DFT results

Q: What does DFT-PBEsol give for a molybdenum dopant on a chromium site in rock-salt CrN (space group Fm-3m) (1 in 16) (remark: not the ground state)?
A: The substitution energy is -0.1 eV.